First-principles data

According to r2SCAN+rVV10, ordered TiS1.5Se0.25Te0.25 [No. 156] has a density of states N(E) averaged over approximately EF ± 0.4 eV of 0.325 states/eV per atom.

At the PET-OMat-S (machine-learned potential) level, Ag5Al3 [No. 12] shows a ΔEf of -0.07 eV per atom.